First-principles data

1. bare α-Al2O3 (0001) substrate, S atom (bonded to C, and to Al of the surface) of intact adsorbed COS, coverage 0.73 × 10¹⁴ cm⁻²: r²SCAN ΔSCF on r²SCAN+rVV10 geometries (remark: its lab check passed, but had no case like this) core-level S 2p3/2 binding energy (from the vacuum level of the adsorbate-free surface, calibrated to one measured line) 168.12 eV
2. amorphous In-Ga oxide (In:Ga = 3:1), Ga atom (bonded to 4 O; 3.59 Å from the defect) at two interstitial H from a split H2 (charge 0; as one H on metal and a hydroxyl; the metals nearest to either H are In at 1.9 Å, In at 2.4 Å, Ga at 2.4 Å, In at 2.5 Å and In at 2.9 Å): r²SCAN (remark: such values missed their lab check; a learned potential made the glass; the sign means little, as η is near 1) quadrupole coupling C_Q of ⁷¹Ga 20.6 MHz, field-gradient asymmetry η 0.95
3. In-Ga-Zn oxide (amorphous, 2:3:1 metal atomic ratio), O atom (bonded to 2 In, 1 Ga and 1 Zn; 3.55 Å from the defect) at an O vacancy (charge +2; the missing O was bonded to 2 In, 1 Ga and 1 Zn; nearest metals In at 2.0 Å, Zn at 2.0 Å, In at 2.4 Å, Ga at 2.6 Å and Ga at 3.6 Å): r²SCAN (remark: not checked against measurements; a learned potential made the glass; without the cell's charged background, about 0.2 eV higher per unit of positive charge; with the core hole its sign may differ) initial-state O 1s binding-energy shift (relative to its element's mean in the defect-free film) 0.28 eV, initial-state O 1s binding-energy shift (relative to the same atom without the defect) 0.21 eV
4. ZrSi2 (zirconium disilicide) (Cmcm), carbon hopping between interstitial positions: RPBE on rescaled r²SCAN geometries (remark: not checked against measurements; one hop wasn't confirmed by a DFT saddle, so a barrier may be higher) migration barrier for diffusion along [001] (without zero-point energy) 1.13 eV, migration barrier for diffusion along [001] (with zero-point energy from r2SCAN) 1.09 eV
5. Ir(111) with a quarter monolayer of O adsorbed at fcc hollows in a (2×2) pattern, surface O atom (bonded to 3 Ir, and to Al of the adsorbate; 0.1 Å above the adsorbate-free surface's top heavy atom) beside intact adsorbed AlMeCl2, coverage 0.98 × 10¹⁴ cm⁻²: PBEsol ΔSCF on r²SCAN+rVV10 geometries (remark: its lab check passed, but had no case like this; at best metastable, as a reacted form is lower) core-level O 1s binding energy (from the Fermi level, calibrated to one measured line) 530.79 eV
6. a-Ga-Zn-O (cation ratio Ga:Zn = 1:1), O atom (bonded to 1 Ga and 3 Zn; 3.48 Å from the defect) at interstitial H (charge -1; as H on metal; nearest metals Zn at 1.6 Å, Zn at 2.0 Å, Zn at 3.2 Å, Ga at 3.2 Å and Zn at 3.5 Å): r²SCAN (remark: such values missed their lab check; a learned potential made the glass; usually not the lowest form at this charge) quadrupole coupling C_Q of ¹⁷O -2.39 MHz, field-gradient asymmetry η 0.63
7. antipolar o-ZrO2 (Pbca) with Ce substituted at 12.5% of the cation sites, polar-phase (111) in-plane lattice, ε∥ = 0%, this phase in its lowest-energy epitaxial orientation, single quasirandom Zr28Ce4O64 supercell: r²SCAN+rVV10 effective coordination number of Ce 6.8, mean bond length of Ce 2.272 Å, effective coordination number of Zr 6.8, mean bond length of Zr 2.157 Å, effective coordination number of O 3.4, mean bond length of O 2.166 Å
8. SiFCH3 adsorbed on Co/Si-terminated CoSi2(110): rev-vdW-DF2 net Bader charge on the adsorbate 0.20 e, work function change on adsorption (one adsorbate per 1.21 nm²) -0.23 eV, highest harmonic wavenumber of the adsorbate 3037 cm-1
9. aqueous conversion of [Zr(HPO4)(OH)(H2O)4]⁺ (pentagonal bipyramidal, singlet, ligand bound by 2 phosphoryl O, protonated at phosphoryl O) to [Zr(H2PO4)(OH)2(H2O)4]⁺ (pentagonal bipyramidal, singlet, ligand bound by 1 phosphoryl O, protonated at phosphoryl O ×2), balanced by liquid water; ligand, in any protonation state: phosphate: LC-ωPBE-D3(BJ)/SMD//B3LYP-D4 with no outer waters (remark: not checked against measurements) standard Gibbs energy change at 25 °C 17.8 kJ/mol
10. Zn/Hf co-substituted GaN in the layered hexagonal phase, kept flat, with cation-site fractions of 8.33% and 8.33%, respectively, in-plane lattice fixed to that of wurtzite (0001) at -2% biaxial strain, one Ga40Zn4Hf4N48 special quasirandom structure: r²SCAN (remark: not checked against measurements) lattice constant a 3.163 Å, lattice constant c 5.324 Å
11. a bilayer of HfSSe (S-Hf-Se from the bottom) on SnS2 in AbC CbA stacking, sites lettered from the bottom, anions in capitals, strained to a common lattice: optB86b-vdW (remark: not checked against measurements) electrostatic potential step (vacuum above minus below) -64.6 mV
12. a-In-Ga-O (cation ratio In:Ga = 2:1), O atom (bonded to 3 In and 1 Ga at 1.90 to 2.65 Å), pristine, quenched model 8: LAK on r²SCAN geometries (remark: such values missed their lab check; a learned potential made the glass; the sign means little, as η is near 1) quadrupole coupling C_Q of ¹⁷O 2.31 MHz
13. hydroxylated monoclinic HfO2(-111), with 2.3 terminal OH, 2.3 bridging OH and 2.3 H2O per nm², one impact of a neutral 50 eV Ar atom, incident along the normal, aimed at a point 0.1 Å from the highest Hf atom, on a line that passes 1.78 Å from O 1.0 Å below the top and 0.10 Å from Hf 2.1 Å below the top, slab at 0 K, depths below the host's highest atom, negative above it: r²SCAN molecular dynamics (remark: the pseudopotentials make the closest collision's repulsion too high; the total energy wasn't well conserved; one trajectory, not a mean) gain in potential energy (at 0.8 fs) -0.03 eV, gain in potential energy (at 5 fs) -0.03 eV, gain in potential energy (at 9.2 fs) 0.17 eV, gain in potential energy (at 13.4 fs) 1.41 eV, gain in potential energy (at 17.6 fs) 8.96 eV, gain in potential energy (at 23.1 fs) 40.55 eV
14. tetragonal (P42/nmc) HfO2 co-doped with 6.25 at.% Y and 3.12 at.% Mo (cation basis), no applied stress, one SQS realization with cell contents Hf29Y2MoO64: r²SCAN (remark: not checked against measurements; the tetragonal cell is distorted, and is tetragonal only on average; the cell is held, and may deform if free) mean optical permittivity 4.75
15. In-Ga-Zn oxide (amorphous, 1:4:1 metal atomic ratio), O atom (bonded to 3 Ga; 3.46 Å from the defect) at an O vacancy holding two H (charge +2; as one H on metal and a hydroxyl; the missing O was bonded to 2 Ga and 1 Zn; nearest metals Ga at 1.8 Å, Ga at 1.9 Å, Zn at 2.6 Å, Ga at 2.9 Å and Ga at 3.7 Å): r²SCAN (remark: such values missed their lab check; a learned potential made the glass) quadrupole coupling C_Q of ¹⁷O 6.02 MHz, field-gradient asymmetry η 0.38
16. Si(100)(2×1) with 0.5 ML NH2 and 0.5 ML H paired on each dimer, with NH2 confined to one side of the row, surface Si atom (bonded to 3 Si, and to Ru of the adsorbate; 4.4 Å below the adsorbate-free surface's top heavy atom) beside reacted RuO4 (split into ORu (on Si) and 3 × O (on Si)), coverage 0.85 × 10¹⁴ cm⁻²: PBEsol ΔSCF on r²SCAN+rVV10 geometries (remark: its lab check passed, but had no case like this; other products may be lower) core-level Si 2p3/2 binding energy (from the vacuum level of the adsorbate-free surface, calibrated to one measured line) 103.41 eV, core-level Si 2p3/2 binding-energy shift (relative to the substrate's own line) 0.02 eV
17. a free-standing (111) film of 5 cation layers cut from cubic (fluorite, Fm-3m) CeO2, in-plane lattice relaxed, with areas as cut, bare: r²SCAN+rVV10 (remark: not checked against measurements) mean bond length of O bound to 3 cations (at the surface) 2.32 Å, mean Bader charge of O bound to 3 cations (at the surface) -1.19 e, mean bond length of O bound to 4 cations (at the surface) 2.33 Å, mean Bader charge of O bound to 4 cations (at the surface) -1.18 e
18. the gas-phase dissociative ionization e⁻ + CoCp(CO)(py) → CoCp(py)⁺ + CO + 2 e⁻, py: pyridine: ωB97M-V//ωB97X-D3(BJ) (remark: not checked against measurements; a ground state's spin is unsure) thermochemical threshold energy at 0 K 6.46 eV
19. amorphous Ga-Zn oxide (Ga:Zn = 1:2), Zn atom (bonded to 4 O at 1.90 to 2.02 Å), defect-free, quenched sample 4: LAK on r²SCAN geometries (remark: such values missed their lab check; a learned potential made the glass) quadrupole coupling C_Q of ⁶⁷Zn 28.6 MHz
20. rocksalt lead(II) selenide, point defect Al_Pb: HSE06 + a hydrogenic model with r²SCAN's band mass (remark: spin-orbit coupling matters here, and is left out; this method missed its lab check) transition level above valence band (+1/0) 0.72 eV, transition level below conduction band (+1/0) 0.00 eV
21. pristine (0001) surface of hexagonal La2O3, ordered monolayer of the carboxylic acid C7H6O2 (R-COOH → RCOO* + H*, R = phenyl, H* on a surface anion), molecules packed at 2.99 per nm², 2 to a cell: r²SCAN+rVV10 on rev-vdW-DF2 geometries (remark: not checked against measurements; includes a rearrangement of the surface) reaction energy per molecule (from the uncoated surface and the gas, negative if favourable) -2.46 eV
22. HfC (hafnium monocarbide) (Fm-3m), vacancy-assisted iron migration, substitutional on the C site, paired with V_C: r²SCAN (remark: not checked against measurements) solute-vacancy binding energy (positive if they attract) 0.15 eV
23. diamond-cubic germanium (Fd-3m), point defect Cd_Ge, at the measured lattice, charge 0, spin 1, about C3v symmetry, nucleus: Ge with 4 Ge at 2.44 to 2.45 Å, 3.93 Å from the atom with the most spin, mean of 3 alike: r²SCAN on HSE06 geometries (remark: probably depends on the cell's size; sensitive to the k-mesh) net spin on the atom (in its Voronoi cell) 0.022 electrons
24. shorted MIM capacitor with a wurtzite Al0.67Sc0.33N(0001) dielectric and Pt(111) electrodes, 8 cation planes thick, ordered alloy with zigzag chains of the rarer cation, fcc Pt strained to fit the film, abrupt single-domain model, with W in place of the metal of the electrode's first plane at its top interface, at the bottom electrode: LDA on r²SCAN+rVV10 geometries (remark: the same calculation in r2SCAN+rVV10 missed its lab check; an electrode reconstructed; includes any change in the interface's bonding) change in the electron barrier on polarization switching (pointing away from the electrode minus toward it) -0.43 eV